Simulation summary

formula	space group	system	method	remark	vertical distance of nitrogen above the slab's uppermost atom [Å]	shortest N(ads)–Si interatomic distance [Å]	shortest N(ads)–Ni interatomic distance [Å]
cubic nickel disilicide	Fm-3m, no. 225	freestanding 1.24-nm-thick (111)-oriented thin film, 12-atomic-layer slab, Si-terminated on both sides, unrelaxed spacing of 0.78 Å to the subsurface Ni layer, ordered N adlayer of 8 atoms/nm² on the top surface	r²SCAN	the adsorbed layer is unstable against desorbing as molecules	0.64	1.70	1.96